DFT results

compound & symmetry & case & theory & result \\
\hline
Al4GaInSb6 & Cm & - & r2SCAN & hole effective mass m_h* harmonically averaged over directions 0.153 m_e \\
B3NPAs & Cm & neutral N-on-As antisite, 24-atom cell & WC & N(E) within ~0.4 eV of E_F 0.082 states/eV per atom \\
Cu2LiP2Y (10-10) surface & P-3m1 & 6.8-Å-thick slab & r2SCAN & N(E) within ~0.2 eV of E_F 0.109 states/eV per atom \\
GaNbZr (100) surface & P4/nmm & 3.8-Å-thick slab & GAM & calculated E_gap 0.00 eV \\